Calculated properties

formula; symmetry; method; remark; result
ordered ScSe₀.₅Te₀.₅; R3̄m, rhombohedral; HSE06; -; ΔEf -1.52 eV per atom
Sc₂YN; R3̄m, rhombohedral; PBEsol; without LO-TO splitting; top zone-centre optical mode 442 cm⁻¹
AuRh₅; P4/mmm, tetragonal; PET-OMat-S (machine-learned potential); without LO-TO splitting; top zone-centre optical mode 220 cm⁻¹
AlMgZr₂; Cmmm, orthorhombic; r2SCAN; -; atomic volume 20.5 Å3/atom
Ca₂BaO₃; Immm, orthorhombic; HSE06; -; calculated band gap 3.90 eV
ZnAu₂Ni; Fm3̄m, cubic; HSE06; -; calculated band gap 0.00 eV
Ga₂Pt₂ScMg; P3̄m1, trigonal; HSE06; doubtful: it includes the strain energy of another functional's geometry; ΔEf -0.99 eV per atom
RbKAu2Se2; P-3m1; r2SCAN; -; "mass density 6.608 g/cm^3; average nearest-neighbor distance ⟨dNN⟩ 2.911 Å; cell length a 4.483 Å; c lattice constant 9.767 Å; average distance from the Au site to its 3 nearest neighbors 2.588 Å"